DFT results

r2SCAN+rVV10 predicts that Li3CoS4 [P-43m, No. 215] has an E_f of -0.71 eV per atom.
r²SCAN predicts that NiHfS2 [P3m1, No. 156] has an E_f of -1.32 eV per atom.
In experiments on FeO (Fm-3m), the formation enthalpy is -266.52 kJ/mol (298 K). r2SCAN+U gives FeO [P-4m2] an E_f of -1.37 eV per atom.
r²SCAN predicts that LuB3C [Cmmm, No. 65] has an E_f of -0.39 eV per atom.
r2SCAN+rVV10 predicts that Sr(OH)2·2H2O [Fmm2] has an E_f of -1.42 eV per atom.
r²SCAN predicts that Ca2YN2 [P63/mmc, No. 194] has an E_f of -1.30 eV per atom.
r²SCAN predicts that ABW-type CsFeSiO4 has an E_f of -2.39 eV per atom.
r²SCAN gives USi2B2 [P4/mmm] an E_f of -0.32 eV per atom.
r2SCAN+rVV10 predicts that K2PdO2 [Immm, No. 71] has an E_f of -1.23 eV per atom.
GGA-PBE gives Gd2MgMnO6 [P21/c, No. 14] an E_f of -2.83 eV per atom.
r2SCAN+rVV10 gives Tl2Cu2HfSe4 [P42/mcm, No. 132] an E_f of -0.72 eV per atom.
r²SCAN gives Li3Ni2Sb2 [I-42d, No. 122] an E_f of -0.45 eV per atom.
GGA-PBE gives KBa2VS5 [I4/mcm, No. 140] an E_f of -1.52 eV per atom.
HSE gives Fe2VO5 [C2/c, No. 15] an E_f of -2.02 eV per atom.
r2SCAN+rVV10 predicts that Te4Se5 [C2] has an E_f of -0.02 eV per atom.
r²SCAN predicts that CsRbInGa2 [I4/mmm] has an E_f of -0.23 eV per atom.
r²SCAN gives BeHF [P-1, No. 2] an E_f of -1.76 eV per atom.
GGA-PBE predicts that Ba2Cd2As2Se [R-3m, No. 166] has an E_f of -1.06 eV per atom.
r2SCAN+U predicts that CoNbF6 [P-1, No. 2] has an E_f of -2.92 eV per atom.
r²SCAN predicts that Sr2CrTcO6 [P4/mmm, No. 123] has an E_f of -2.57 eV per atom.
r²SCAN predicts that SnMo6S8 [R-3] has an E_f of -0.75 eV per atom.
r2SCAN+U predicts that Ba3SrFeO5 [Cmcm, No. 63] has an E_f of -2.59 eV per atom.
r²SCAN predicts that NaCuAl2O4 [P-3m1] has an E_f of -2.54 eV per atom.
r2SCAN+rVV10 gives AgRuF7 [P21, No. 4] an E_f of -1.77 eV per atom.